When an O atom (bonded to 1 In and 2 Ga; 2.03 Å from the defect) at interstitial H (charge +1; as a hydroxyl; nearest metals Ga at 2.4 Å, Zn at 2.6 Å, In at 2.7 Å, Ga at 2.8 Å and In at 2.9 Å) in a-In–Ga–Zn–O with cation ratio In:Ga:Zn = 2:2:1 is calculated with r²SCAN (remark: not checked against measurements; a learned potential made the glass; without the cell's charged background, about 0.2 eV higher per unit of positive charge; with the core hole its sign may differ), the initial-state O 1s core-level binding energy shift relative to the O average in the defect-free film is -0.21 eV and the initial-state O 1s core-level binding energy shift relative to the same atom in the defect-free structure is 0.22 eV.
When an O atom (bonded to 2 In and 2 Zn; 3.51 Å from the defect) at an O vacancy (charge 0; the missing O was bonded to 1 In, 1 Ga and 1 Zn; nearest metals Ga at 1.6 Å, Zn at 1.8 Å, In at 2.0 Å, Zn at 3.4 Å and Ga at 3.5 Å) in a-In–Ga–Zn–O with cation ratio In:Ga:Zn = 1:2:1 is calculated with r²SCAN (remark: not checked against measurements; a learned potential made the glass; with the core hole its sign may differ), the initial-state O 1s core-level binding energy shift relative to the O average in the defect-free film is 0.08 eV and the initial-state O 1s core-level binding energy shift relative to the same atom in the defect-free structure is 0.02 eV.
When an O atom (bonded to 2 In, 1 Ga and 1 Zn; 3.20 Å from the defect) at interstitial H (charge +1; as a hydroxyl; nearest metals Ga at 2.4 Å, Zn at 2.5 Å, Ga at 3.1 Å, In at 3.2 Å and Zn at 3.7 Å) in a-In–Ga–Zn–O with cation ratio In:Ga:Zn = 3:2:1 is calculated with r²SCAN (remark: not checked against measurements; a learned potential made the glass; without the cell's charged background, about 0.2 eV higher per unit of positive charge; with the core hole its sign may differ), the initial-state O 1s core-level binding energy shift relative to the O average in the defect-free film is 0.06 eV and the initial-state O 1s core-level binding energy shift relative to the same atom in the defect-free structure is 0.43 eV.
When an O atom (bonded to 2 In and 1 Ga; 3.85 Å from the defect) at interstitial H (charge +1; as a hydroxyl; nearest metals Ga at 2.7 Å, In at 2.8 Å, In at 2.8 Å, In at 2.8 Å and Zn at 2.9 Å) in a-In–Ga–Zn–O with cation ratio In:Ga:Zn = 3:1:2 is calculated with r²SCAN (remark: not checked against measurements; a learned potential made the glass; includes a lasting rearrangement of the glass; without the cell's charged background, about 0.2 eV higher per unit of positive charge; with the core hole its sign may differ), the initial-state O 1s core-level binding energy shift relative to the O average in the defect-free film is 0.35 eV and the initial-state O 1s core-level binding energy shift relative to the same atom in the defect-free structure is -0.11 eV.
We ran r²SCAN on an O atom (bonded to 3 In and 2 Zn; to 3 In and 1 Zn without the defect; 2.42 Å from the defect) at an O vacancy holding one H (charge +1; as H on metal; the missing O was bonded to 2 In and 2 Zn; nearest metals Zn at 2.0 Å, In at 2.3 Å, Zn at 2.4 Å, In at 2.5 Å and Zn at 2.9 Å) in amorphous In-Ga-Zn oxide (In:Ga:Zn = 5:1:6) (remark: not checked against measurements; a learned potential made the glass; without the cell's charged background, about 0.2 eV higher per unit of positive charge; with the core hole its sign may differ) and found that its initial-state O 1s core-level binding energy shift relative to the O average in the defect-free film is -0.01 eV and its initial-state O 1s core-level binding energy shift relative to the same atom in the defect-free structure is 0.47 eV.
When an O atom (bonded to 1 In, 1 Ga and 1 Zn; 2.74 Å from the defect) at an O vacancy holding two H (charge +2; as one H on metal and a hydroxyl; the missing O was bonded to 1 Ga and 2 Zn; nearest metals Ga at 2.1 Å, Zn at 2.2 Å, Zn at 2.5 Å, Zn at 3.3 Å and Ga at 3.9 Å) in low-density a-InGaZnO$_4$ model with ρ = 5.53 g·cm⁻³ is calculated with r²SCAN (remark: not checked against measurements; a learned potential made the glass; without the cell's charged background, about 0.2 eV higher per unit of positive charge; with the core hole its sign may differ), the initial-state O 1s core-level binding energy shift relative to the O average in the defect-free film is 0.11 eV and the initial-state O 1s core-level binding energy shift relative to the same atom in the defect-free structure is 0.37 eV.
We ran r²SCAN on an O atom (bonded to 4 In; 3.08 Å from the defect) at interstitial H (charge +1; as a hydroxyl; nearest metals In at 2.6 Å, In at 2.7 Å, Zn at 2.9 Å, In at 2.9 Å and In at 3.1 Å) in a-In–Ga–Zn–O with cation ratio In:Ga:Zn = 3:1:1 (remark: not checked against measurements; a learned potential made the glass; without the cell's charged background, about 0.2 eV higher per unit of positive charge; with the core hole its sign may differ) and found that its initial-state O 1s core-level binding energy shift relative to the O average in the defect-free film is 0.53 eV and its initial-state O 1s core-level binding energy shift relative to the same atom in the defect-free structure is 0.03 eV.
When an O atom (bonded to 3 In; to 3 In and 1 Zn without the defect; 3.06 Å from the defect) at interstitial H (charge +1; as a hydroxyl; nearest metals In at 2.6 Å, In at 2.6 Å, In at 3.0 Å, In at 3.1 Å and In at 3.2 Å) in a-In–Ga–Zn–O with cation ratio In:Ga:Zn = 10:1:1 is calculated with r²SCAN (remark: not checked against measurements; a learned potential made the glass; includes a lasting rearrangement of the glass; without the cell's charged background, about 0.2 eV higher per unit of positive charge; with the core hole its sign may differ), the initial-state O 1s core-level binding energy shift relative to the O average in the defect-free film is -0.03 eV and the initial-state O 1s core-level binding energy shift relative to the same atom in the defect-free structure is -0.28 eV.
When an O atom (bonded to 4 In; 2.80 Å from the defect) at an O vacancy holding two H (charge +2; as one H on metal and a hydroxyl; the missing O was bonded to 1 In and 2 Ga; nearest metals Ga at 1.8 Å, Ga at 1.9 Å, In at 2.4 Å, Ga at 3.4 Å and In at 3.8 Å) in amorphous In-Ga-O with In:Ga = 1:1 is calculated with r²SCAN (remark: not checked against measurements; a learned potential made the glass; without the cell's charged background, about 0.2 eV higher per unit of positive charge; with the core hole its sign may differ), the initial-state O 1s core-level binding energy shift relative to the O average in the defect-free film is 0.03 eV and the initial-state O 1s core-level binding energy shift relative to the same atom in the defect-free structure is 0.30 eV.
When an O atom (bonded to 1 In, 1 Ga and 1 Zn; 3.28 Å from the defect) at an O vacancy holding one H (charge +1; as H on metal; the missing O was bonded to 1 In and 2 Zn; nearest metals Zn at 2.0 Å, Zn at 2.2 Å, In at 2.5 Å, Zn at 3.0 Å and In at 3.1 Å) in amorphous In-Ga-Zn oxide (In:Ga:Zn = 2:1:3) is calculated with r²SCAN (remark: not checked against measurements; a learned potential made the glass; without the cell's charged background, about 0.2 eV higher per unit of positive charge; with the core hole its sign may differ), the initial-state O 1s core-level binding energy shift relative to the O average in the defect-free film is -0.63 eV and the initial-state O 1s core-level binding energy shift relative to the same atom in the defect-free structure is -0.40 eV.
We ran r²SCAN on an O atom (bonded to 2 In and 1 Ga; 3.79 Å from the defect) at interstitial H (charge +1; as a hydroxyl; nearest metals Ga at 2.4 Å, In at 2.5 Å, Ga at 2.5 Å, In at 2.5 Å and In at 2.6 Å) in amorphous In-Ga-O with In:Ga = 3:1 (remark: not checked against measurements; a learned potential made the glass; the structure isn't a minimum in HSE06; without the cell's charged background, about 0.2 eV higher per unit of positive charge; with the core hole its sign may differ) and found that its initial-state O 1s core-level binding energy shift relative to the O average in the defect-free film is -0.04 eV and its initial-state O 1s core-level binding energy shift relative to the same atom in the defect-free structure is 0.20 eV.
We ran r²SCAN on an O atom (bonded to 4 Zn; 3.58 Å from the defect) at interstitial H (charge -1; as a hydroxyl; nearest metals Zn at 2.0 Å, Zn at 2.2 Å, Zn at 2.6 Å, In at 2.6 Å and Zn at 2.7 Å) in amorphous In-Zn-O with In:Zn = 1:3 (remark: not checked against measurements; a learned potential made the glass; it may ionize in a larger cell; metals trap two of the electrons, and in HSE06 such forms are almost never as stable as charge +1; without the cell's charged background, about 0.2 eV higher per unit of positive charge; with the core hole its sign may differ) and found that its initial-state O 1s core-level binding energy shift relative to the O average in the defect-free film is -0.19 eV and its initial-state O 1s core-level binding energy shift relative to the same atom in the defect-free structure is -0.16 eV.
When an O atom (bonded to 1 Ga and 2 Zn; to 1 Ga and 3 Zn without the defect; 3.29 Å from the defect) at interstitial H (charge -1; as H on metal; nearest metals In at 1.8 Å, Ga at 2.4 Å, Zn at 2.6 Å, Zn at 2.7 Å and Ga at 3.3 Å) in a-In–Ga–Zn–O with cation ratio In:Ga:Zn = 1:1:4 is calculated with r²SCAN (remark: not checked against measurements; a learned potential made the glass; usually not the lowest form at this charge; without the cell's charged background, about 0.2 eV higher per unit of positive charge; with the core hole its sign may differ), the initial-state O 1s core-level binding energy shift relative to the O average in the defect-free film is 0.26 eV and the initial-state O 1s core-level binding energy shift relative to the same atom in the defect-free structure is 0.03 eV.
We ran r²SCAN on an O atom (bonded to 3 In; 3.94 Å from the defect) at an O vacancy holding one H (charge +1; as H on metal; the missing O was bonded to 3 In and 1 Zn; nearest metals In at 2.0 Å, In at 2.4 Å, In at 2.5 Å, Zn at 2.9 Å and In at 3.4 Å) in a-In–Ga–Zn–O with cation ratio In:Ga:Zn = 5:1:3 (remark: not checked against measurements; a learned potential made the glass; the structure isn't a minimum in HSE06; without the cell's charged background, about 0.2 eV higher per unit of positive charge; with the core hole its sign may differ) and found that its initial-state O 1s core-level binding energy shift relative to the O average in the defect-free film is -0.56 eV and its initial-state O 1s core-level binding energy shift relative to the same atom in the defect-free structure is -0.01 eV.
We ran r²SCAN on an O atom (bonded to 3 Ga and 1 Zn; 3.27 Å from the defect) at interstitial H (charge -1; as a hydroxyl; nearest metals Zn at 2.3 Å, Ga at 2.4 Å, Ga at 2.4 Å, In at 2.8 Å and In at 3.2 Å) in a-In–Ga–Zn–O with cation ratio In:Ga:Zn = 1:3:2 (remark: not checked against measurements; a learned potential made the glass; metals trap two of the electrons, and in HSE06 such forms are almost never as stable as charge +1; includes a lasting rearrangement of the glass; without the cell's charged background, about 0.2 eV higher per unit of positive charge; with the core hole its sign may differ) and found that its initial-state O 1s core-level binding energy shift relative to the O average in the defect-free film is 0.87 eV and its initial-state O 1s core-level binding energy shift relative to the same atom in the defect-free structure is 0.03 eV.
When an O atom (bonded to 1 In and 3 Zn; 3.18 Å from the defect) at an O vacancy holding one H (charge +1; as H on metal; the missing O was bonded to 1 In and 3 Zn; nearest metals Zn at 1.6 Å, Zn at 2.3 Å, In at 2.3 Å, Zn at 2.9 Å and Zn at 3.6 Å) in amorphous In-Zn-O with In:Zn = 1:2 is calculated with r²SCAN (remark: not checked against measurements; a learned potential made the glass; includes a lasting rearrangement of the glass; without the cell's charged background, about 0.2 eV higher per unit of positive charge; with the core hole its sign may differ), the initial-state O 1s core-level binding energy shift relative to the O average in the defect-free film is -0.56 eV and the initial-state O 1s core-level binding energy shift relative to the same atom in the defect-free structure is -0.18 eV.
When an O atom (neighbours Ga at 1.88 Å (which has 4 O), Zn at 1.99 Å (5 O), Zn at 2.18 Å (4 O), In at 2.23 Å (6 O); 2.59 Å from the defect) at interstitial H (charge -1; as H on metal; nearest metals Zn at 1.7 Å, In at 2.1 Å, Zn at 2.3 Å, Ga at 2.6 Å and In at 3.2 Å) in a-In–Ga–Zn–O with cation ratio In:Ga:Zn = 1:1:2 is calculated with r²SCAN (remark: not checked against measurements; a learned potential made the glass; usually not the lowest form at this charge; without the cell's charged background, about 0.2 eV higher per unit of positive charge; with the core hole its sign may differ), the initial-state O 1s core-level binding energy shift relative to the O average in the defect-free film is 0.04 eV and the initial-state O 1s core-level binding energy shift relative to the same atom in the defect-free structure is -0.41 eV.
We ran r²SCAN on an O atom (bonded to 2 In and 1 Ga; 3.53 Å from the defect) at interstitial H (charge -1; as a hydroxyl; nearest metals Ga at 2.4 Å, Zn at 2.5 Å, In at 2.6 Å, Zn at 2.7 Å and Ga at 3.1 Å) in a-In–Ga–Zn–O with cation ratio In:Ga:Zn = 2:1:1 (remark: not checked against measurements; a learned potential made the glass; metals trap two of the electrons, and in HSE06 such forms are almost never as stable as charge +1; includes a lasting rearrangement of the glass; without the cell's charged background, about 0.2 eV higher per unit of positive charge; with the core hole its sign may differ) and found that its initial-state O 1s core-level binding energy shift relative to the O average in the defect-free film is -0.24 eV and its initial-state O 1s core-level binding energy shift relative to the same atom in the defect-free structure is 0.05 eV.
We ran r²SCAN on an O atom (bonded to 3 In and 1 Zn; 3.23 Å from the defect) at interstitial H (charge +1; as a hydroxyl; nearest metals Zn at 2.3 Å, In at 2.6 Å, In at 2.6 Å, Zn at 2.6 Å and In at 2.9 Å) in amorphous In-Zn oxide (In:Zn = 2:1) (remark: not checked against measurements; a learned potential made the glass; without the cell's charged background, about 0.2 eV higher per unit of positive charge; with the core hole its sign may differ) and found that its initial-state O 1s core-level binding energy shift relative to the O average in the defect-free film is 0.75 eV and its initial-state O 1s core-level binding energy shift relative to the same atom in the defect-free structure is 0.04 eV.
We ran r²SCAN on an O atom (bonded to 3 In and 1 Zn; 3.13 Å from the defect) at an O vacancy holding two H (charge 0; as two H on metals; the missing O was bonded to 4 In; nearest metals In at 2.1 Å, In at 2.2 Å, In at 2.2 Å, In at 2.3 Å and Zn at 3.5 Å) in amorphous In-Zn oxide (In:Zn = 1:1) (remark: not checked against measurements; a learned potential made the glass; with the core hole its sign may differ) and found that its initial-state O 1s core-level binding energy shift relative to the O average in the defect-free film is -0.21 eV and its initial-state O 1s core-level binding energy shift relative to the same atom in the defect-free structure is 0.00 eV.
When an O atom (bonded to 3 In and 1 Zn; 3.48 Å from the defect) at interstitial H (charge -1; as H on metal; nearest metals In at 1.9 Å, In at 1.9 Å, Zn at 2.8 Å, Zn at 2.9 Å and In at 3.1 Å) in amorphous In-Zn-O with In:Zn = 5:1 is calculated with r²SCAN (remark: not checked against measurements; a learned potential made the glass; usually not the lowest form at this charge; includes a lasting rearrangement of the glass; without the cell's charged background, about 0.2 eV higher per unit of positive charge; with the core hole its sign may differ), the initial-state O 1s core-level binding energy shift relative to the O average in the defect-free film is 0.43 eV and the initial-state O 1s core-level binding energy shift relative to the same atom in the defect-free structure is 0.08 eV.
When an O atom (bonded to 2 In, 1 Ga and 1 Zn; 2.90 Å from the defect) (the higher in shift of 2 such) at an O vacancy holding one H (charge +1; as H on metal; the missing O was bonded to 2 In and 2 Zn; nearest metals Zn at 1.8 Å, Zn at 1.9 Å, In at 2.2 Å, In at 2.6 Å and Ga at 3.4 Å) in a-In–Ga–Zn–O with cation ratio In:Ga:Zn = 2:1:2 is calculated with r²SCAN (remark: not checked against measurements; a learned potential made the glass; without the cell's charged background, about 0.2 eV higher per unit of positive charge; with the core hole its sign may differ), the initial-state O 1s core-level binding energy shift relative to the O average in the defect-free film is 0.23 eV and the initial-state O 1s core-level binding energy shift relative to the same atom in the defect-free structure is 0.17 eV.
When an O atom (bonded to 2 In and 2 Ga; 2.55 Å from the defect) at an O vacancy holding one H (charge +1; as H on metal; the missing O was bonded to 1 In and 3 Ga; nearest metals Ga at 2.0 Å, In at 2.3 Å, Ga at 2.4 Å, Ga at 2.9 Å and In at 3.6 Å) in amorphous In-Ga-O with In:Ga = 1:5 is calculated with r²SCAN (remark: not checked against measurements; a learned potential made the glass; without the cell's charged background, about 0.2 eV higher per unit of positive charge; with the core hole its sign may differ), the initial-state O 1s core-level binding energy shift relative to the O average in the defect-free film is 0.40 eV and the initial-state O 1s core-level binding energy shift relative to the same atom in the defect-free structure is 0.10 eV.
When an O atom (bonded to 2 Ga and 1 Zn; 2.68 Å from the defect) at interstitial H (charge +1; as a hydroxyl; nearest metals Zn at 2.4 Å, Zn at 2.4 Å, Zn at 2.5 Å, Ga at 2.6 Å and Ga at 2.7 Å) in amorphous Ga-Zn oxide (Ga:Zn = 1:1) is calculated with r²SCAN (remark: not checked against measurements; a learned potential made the glass; includes a lasting rearrangement of the glass; without the cell's charged background, about 0.2 eV higher per unit of positive charge; with the core hole its sign may differ), the initial-state O 1s core-level binding energy shift relative to the O average in the defect-free film is 0.01 eV and the initial-state O 1s core-level binding energy shift relative to the same atom in the defect-free structure is 0.22 eV.
When an O atom (bonded to 3 Ga; 2.73 Å from the defect) at interstitial H (charge -1; as a hydroxyl; nearest metals Ga at 2.4 Å, Ga at 2.7 Å, Ga at 3.6 Å, Ga at 3.7 Å and Ga at 3.7 Å) in Ga$_2$O$_3$ (amorphous) is calculated with r²SCAN (remark: not checked against measurements; a learned potential made the glass; metals trap two of the electrons, and in HSE06 such forms are almost never as stable as charge +1; without the cell's charged background, about 0.2 eV higher per unit of positive charge; with the core hole its sign may differ), the initial-state O 1s core-level binding energy shift relative to the O average in the defect-free film is -0.59 eV and the initial-state O 1s core-level binding energy shift relative to the same atom in the defect-free structure is -0.48 eV.
When an O atom (bonded to 2 In and 1 Ga; 3.87 Å from the defect) at an O vacancy holding one H (charge -1; as H on metal; the missing O was bonded to 2 In and 2 Ga; nearest metals Ga at 1.9 Å, Ga at 2.4 Å, In at 2.5 Å, In at 2.6 Å and In at 2.7 Å) in amorphous In-Ga-O with In:Ga = 1:2 is calculated with r²SCAN (remark: not checked against measurements; a learned potential made the glass; metals trap two of the electrons, and in HSE06 such forms are almost never as stable as charge +1; without the cell's charged background, about 0.2 eV higher per unit of positive charge; with the core hole its sign may differ), the initial-state O 1s core-level binding energy shift relative to the O average in the defect-free film is -0.12 eV and the initial-state O 1s core-level binding energy shift relative to the same atom in the defect-free structure is -0.05 eV.
When an O atom (bonded to 2 Ga and 2 Zn; to 2 Ga and 1 Zn without the defect; 3.68 Å from the defect) at interstitial H (charge +1; as a hydroxyl; nearest metals Ga at 2.4 Å, Ga at 2.5 Å, Zn at 2.8 Å, Zn at 2.9 Å and Zn at 3.3 Å) in amorphous Ga-Zn-O with Ga:Zn = 2:1 is calculated with r²SCAN (remark: not checked against measurements; a learned potential made the glass; includes a lasting rearrangement of the glass; without the cell's charged background, about 0.2 eV higher per unit of positive charge; with the core hole its sign may differ), the initial-state O 1s core-level binding energy shift relative to the O average in the defect-free film is 0.17 eV and the initial-state O 1s core-level binding energy shift relative to the same atom in the defect-free structure is 0.74 eV.
We ran r²SCAN on an O atom (bonded to 1 Ga and 2 Zn; 3.03 Å from the defect) at an O vacancy holding one H (charge -1; as H on metal; the missing O was bonded to 1 Ga and 3 Zn; nearest metals Zn at 1.4 Å, Zn at 1.4 Å, Zn at 1.6 Å, Zn at 3.4 Å and Zn at 3.4 Å) in a-In–Ga–Zn–O with cation ratio In:Ga:Zn = 1:3:6 (remark: not checked against measurements; a learned potential made the glass; metals trap two of the electrons, and in HSE06 such forms are almost never as stable as charge +1; without the cell's charged background, about 0.2 eV higher per unit of positive charge; with the core hole its sign may differ) and found that its initial-state O 1s core-level binding energy shift relative to the O average in the defect-free film is -0.49 eV and its initial-state O 1s core-level binding energy shift relative to the same atom in the defect-free structure is -0.17 eV.